Computed values

## α-cristobalite SiO2(101) with 4.9 Si-H per nm², etch step (*O)3SiH + HF(g) → (*O)2SiHF + *OH (HF breaking the Si-O back bond), simulation cell of 1.63 nm²
transition-state theory on HSE06-D3(BJ)//r²SCAN+rVV10 with a ωB97M-V cluster correction results
remark: r2SCAN+rVV10 missed its lab check on barriers
log10 of the rate of crossing the barrier in s⁻¹ (from the gas at 1 Torr, per free site, 25 °C): -13.0
log10 of the rate of crossing the barrier in s⁻¹ (from the gas at 1 Torr, per free site, 250 °C): -6.3
log10 of the rate of crossing the barrier in s⁻¹ (from the gas at 1 Torr, per free site, 600 °C): -2.7
log10 of the rate constant of crossing the barrier in s⁻¹ (from the adsorbed state, 25 °C): -7.5
log10 of the rate constant of crossing the barrier in s⁻¹ (from the adsorbed state, 250 °C): 0.7

## low-density a-InGaZnO$_4$ (ρ = 5.53 g/cm³), O atom (bonded to 1 In, 1 Ga and 1 Zn; 1.62 Å from the defect) at interstitial H (charge -1; as a hydroxyl; nearest metals Ga at 2.3 Å, Zn at 2.6 Å, In at 2.8 Å, In at 2.8 Å and Zn at 2.9 Å)
r²SCAN results
remark: not checked against measurements; a learned potential made the glass; it may ionize in a larger cell; metals trap two of the electrons, and in HSE06 such forms are almost never as stable as charge +1; includes a lasting rearrangement of the glass; without the cell's charged background, about 0.2 eV higher per unit of positive charge; with the core hole its sign may differ
initial-state O 1s binding-energy shift (relative to its element's mean in the defect-free film): -0.17 eV
initial-state O 1s binding-energy shift (relative to the same atom without the defect): 0.12 eV

## amorphous HfO$_2$ with 6.7 OH/nm², reaction MoO2Cl2 → MoO2Cl* + Cl* at a full inhibitor layer of acetylacetone (enol) (bound by Hacac + OH* → C5H7O2* + H2O; 3.3 per nm²), less one molecule per cell,, 1.19 nm² supercell, gas pressure 10 Pa
transition-state theory on optB88-vdW//r²SCAN+rVV10 results
remark: not checked against measurements; from a constrained structure, not a true saddle; one patch of a glass that a learned potential made; the product can fall back, so it assumes a further step that takes 1 s; the top may be a constrained point on the way into the layer; with estimated vibrations
log10 of the net rate per site in s⁻¹, ignoring competing reactions (250 °C): -3.0
log10 of the net rate per site in s⁻¹, ignoring competing reactions (400 °C): -5.3
log10 of the net rate per site in s⁻¹, ignoring competing reactions (550 °C): -6.9

## In-Zn-O in the amorphous phase (In:Zn at. ratio 1:1), In atom (bonded to 5 O and 1 H; to 6 O without the defect; 2.03 Å from the defect) at an O vacancy holding one H (charge -1; as H on metal; the missing O was bonded to 2 In and 1 Zn; nearest metals In at 1.9 Å, Zn at 2.1 Å, In at 2.2 Å, In at 3.2 Å and Zn at 3.6 Å)
HSE06 on r²SCAN geometries results
remark: such values missed their lab check, which had only other elements; a learned potential made the glass; the structure isn't a minimum in HSE06; it may ionize in a larger cell; metals trap two of the electrons, and in HSE06 such forms are almost never as stable as charge +1
quadrupole coupling C_Q of ¹¹⁵In: 167 MHz

## polar orthorhombic (Pca21) HfO2 with In on 6.25% of the cation sites and compensating vacancies on 1.56% of the O sites, (001) film at +2% biaxial strain, one quasi-random Hf30In2O63 cell
r²SCAN+rVV10 results
volume per cation site: 34.24 Å³
mean polar displacement of the anions from their fluorite sites: 0.250 Å
mean in-plane stress (positive if tensile): 8.5 GPa

## CaMgSi$_2$O$_6$ glass, reaction Mg-O + H2O → Mg-OH + H-O of one molecule with one Mg-O bond, at one 1.97 Å bond picked as typical, with the attacked Mg bonded to 6 O, and the leaving O to 1 Si, 1 Mg and 1 Ca at angles of 101° and 129° to the bond
r²SCAN+rVV10 results
remark: a learned potential made the glass; other bonds change too
zero-point correction to the energy of the molecule beside the bond before it reacts (relative to the free gas and the empty glass): 0.12 eV

## surface step Al(C2H5)3* + RuF5* → Al(C2H5)3F* + RuF4* on the aluminum-terminated (100) face of RuAl
harmonic transition-state theory on rev-vdW-DF2 results
remark: this method missed its lab check on barriers; a lower minimum lies just before the saddle; only an estimate, as no saddle converged; further bonds break past the saddle
log10 of the forward rate constant in s⁻¹ (200 °C, per site at unit coverages): 10.9
log10 of the forward rate constant in s⁻¹ (300 °C, per site at unit coverages): 11.4
log10 of the forward rate constant in s⁻¹ (400 °C, per site at unit coverages): 11.7

## beta-Si$_3$N$_4$, As-on-Si substitution, charge state -1, off-site As (interstitial–vacancy-like), free-carrier scattering neglected, defect concentration 1×10²⁰ cm⁻³, directionally averaged
PBEsol (partly with r²SCAN force constants) + T-matrix and Boltzmann transport results
remark: the same calculation in r2SCAN missed its lab check on dopants that give free carriers; the defect's scattering is probably a little low; may not be converged in the phonon mesh; this method makes the pure crystal's conductivity far too high; a defect's relative effect may be much too large
reduction of the lattice thermal conductivity at 300 K: 58 %

## gas-phase reaction GeMe3(iBu) → GeHMe3 + Me2C=CH2
transition-state theory on ωB97M(2)//PBE0-D3(BJ) results
remark: not checked against measurements
log10 of the high-pressure rate constant in s⁻¹ (200 °C): -27.3
log10 of the high-pressure rate constant in s⁻¹ (300 °C): -20.2
log10 of the high-pressure rate constant in s⁻¹ (400 °C): -15.2

## ZrO$_2$ with the monoclinic P21/c structure, N incorporated on 6.25% of anion sites, O-site vacancies (3.12%) providing charge compensation, σ = 0, Zr$_{32}$O$_{58}$N$_4$ supercell
r²SCAN+rVV10 results
monoclinic angle: 99.4 degrees
volume per cation site: 35.31 Å³

## TiN(111) terminated by a full O overlayer where the next N plane would sit, with one H per three O, 3-hexyne adsorbed, A = 0.93 nm² per cell
r²SCAN+rVV10 results
remark: not checked against measurements
molecular adsorption energy (negative if bound): -0.87 eV

## hydrogen interstitial in the subsurface region of Ru(0001), H coverage 15.7 atoms/nm² (9 per cell), most weakly bound atom at its most stable site 2.15–4.3 Å below the surface, the rest staying adsorbed
RPBE on rescaled rev-vdW-DF2 geometries results
remark: the same calculation in rev-vdW-DF2 missed its lab check on pure metals
energy relative to H on the surface: 0.80 eV